crystal, theory, result
"H migration in the +1 charge state along the Si⁰–Si²⁺–O path at the Si(001)/SiO₂ interface under +1.0% strain (model A, entry 12, Si–Si distance 2.33 Å, Si–O–Si angle 138°)", HSE06 hybrid DFT, reaction energy of the hop -0.09 eV
"As for Si in plane 4 (site 1, with 4 Si as neighbours) at a contact of amorphous Ti0.33Si0.67 on Si, sample 3", HSE06+SOC, E_seg relative to the bulk -0.53 eV; change in n-type Schottky barrier height -1.063 eV
"Ru (10-15) GB with O segregated to interstice 1, C to the expanded substitutional site and S to the compressed substitutional site", "LDA (CP2K, on a learned potential's structure)", resistance-area product 0.94 fΩ m²
"Ga_Ge at the a-Ti₀.₅₀(Si,Ge)0.50/Si₀.₅Ge₀.₅ contact (plane 3, site 3, 2 Ge + 2 Si neighbours, sample 10)", "r²SCAN (VASP, relaxed, k points: 4)", E_seg relative to the bulk -0.31 eV; change in n-type Schottky barrier height 0.330 eV; volume increase due to the dopant -5.03 Å^3
oxygen adlayer on a Ni(111) slab at +3% strain with the second metal layer replaced by Cu, the mean of r²SCAN and BEEF-vdW, adsorption energy of atomic oxygen at 1/4 monolayer coverage -2.72 eV; O adsorption energy (θ = 1/4 → 1/2 ML) -1.81 eV; differential O adsorption energy from 1/2 to 1 ML -0.24 eV; energy change on swapping the surface and subsurface layers under oxygen 0.40 eV per atom
O/Co(0001), the mean of r²SCAN and BEEF-vdW, adsorption energy of atomic oxygen at 1/4 monolayer coverage -2.59 eV; O adsorption energy (θ = 1/4 → 1/2 ML) -1.70 eV; differential O adsorption energy from 1/2 to 1 ML -0.84 eV; work function change at 1/4 ML 0.69 eV; ν(O–surface) at 1/4 ML coverage 503 cm^-1; energy change on swapping the surface and subsurface layers under oxygen 0.00 eV per atom
(10-11) GB in Ru interstitially doped with O at positions 1 and 2, "r²SCAN (our DFT code, on a learned potential's structure, cutoff ev: 700, mesh ang: 32)", E_seg per defect -1.87 eV; GB energy -3.93 J m⁻²
H₃Si-SeH bond activation by insertion of SiH₂, CCSD(T) at the basis limit, barrier to insertion -34.54 kJ/mol; ΔEr -226.95 kJ/mol
Co Σ5(310) grain boundary with S at interstitial site 1, r2SCAN meta-GGA, excess volume Vex 0.577 Å; resistance-area product 1.247 fΩ m²
(10-14) GB in Ru interstitially doped with N at positions 1 and 3, "LDA (CP2K, on a learned potential's structure)", resistance-area product 0.733 fΩ m²
chemisorbed oxygen on Ti(0001) dosed at 300 K with 1000 L of O₂, r²SCAN (VASP), differential O adsorption energy at the final coverage -4.74 eV; average O adsorption energy -5.74 eV
Σ3(112) grain boundary of tungsten with solute O in interstice 1, r2SCAN meta-GGA, E_seg per defect -1.81 eV; excess volume Vex 0.561 Å
O₂ on 3/4 ML O/Ru(0001) under +2% lattice strain, the mean of r²SCAN and BEEF-vdW, O₂ dissociation barrier height 0.07 eV; dissociative adsorption energy of O₂ -3.35 eV; Φ before O₂ adsorption 6.50 eV
substitutional Sn on Si site 2 (2 Ti and 2 Si neighbors) in layer 1 of the a-Ti₀.₅₀Si₀.₅₀/Si interface (sample 10), HSE06+SOC, E_seg relative to the bulk -0.69 eV; change in n-type Schottky barrier height 0.009 eV
chemisorbed oxygen on W(110) dosed at 600 K with 300 L of O₂, kinetic Monte Carlo on BEEF-vdW (VASP), oxygen coverage θO 1 ML
O* on strained Re(0001) (ε = -0.4%), the mean of r²SCAN and BEEF-vdW, adsorption energy of atomic oxygen at 1/4 monolayer coverage -3.53 eV; O adsorption energy (θ = 1/4 → 1/2 ML) -3.40 eV; differential O adsorption energy from 1/2 to 1 ML -2.97 eV; work function change at 1/4 ML 0.16 eV; ν(O–surface) at 1/4 ML coverage 548 cm^-1; energy change on swapping the surface and subsurface layers under oxygen 0.00 eV per atom
O* on strained Pd(111) (ε = -2.7%), the mean of r²SCAN and BEEF-vdW, adsorption energy of atomic oxygen at 1/4 monolayer coverage -1.20 eV; work function change at 1/4 ML 0.55 eV; energy change on swapping the surface and subsurface layers under oxygen 0.00 eV per atom
oxygen chemisorbed on a one-atom-thick molybdenum overlayer on the (0001) face of technetium, "HSE06 (our DFT code, free layers: 3, k points: 12, layers: 6)", adsorption energy of atomic oxygen at 1/4 monolayer coverage -4.49 eV; work function change at 1/4 ML 0.04 eV
"lithium hopping along the O-Si⁴⁺-O unit at site 30, with Si-O-Si bond angles of 161° and 154°, in model A of the SiO₂/Si(001) interface (net charge +1)", "r²SCAN (VASP, relaxed, mesh: 1, repeats: 2x2x1)", migration barrier 0.94 eV
the insertion of AlCl into H3Si-GeH3, "MP2 (PySCF, basis: jun-cc-pV(Q+d)Z)", barrier to insertion 108.94 kJ/mol
H₃Si-SiH₃ bond activation by insertion of Sb(NH₂), CCSD(T) at the basis limit, barrier to insertion 4.31 kJ/mol; ΔEr -180.54 kJ/mol; S–T splitting of the inserting fragment -42.27 kJ/mol
Σ5(210) CSL boundary of Cu (cell enlarged 2-fold) hosting S in interstitial cavity 1, "r²SCAN (our DFT code, on a learned potential's structure, mesh ang: 32)", E_seg per defect -0.96 eV
Ir Σ7(123) GB + P_i (site 2) + C_i (site 3), "LDA (VASP, on a learned potential's structure, mesh ang: 32)", E_seg per defect -1.03 eV
"-2.4%-strained Si(111)/SiO₂ interface model A with F migrating across site 22 on the Si³⁺–O–Si⁴⁺ path (θ(Si–O–Si) = 141°, total charge -1)", "HSE06 (VASP, on relaxed structures, arrangements: 3)", E_form vs. the atom in crystalline Si and a host of equal charge -3.04 eV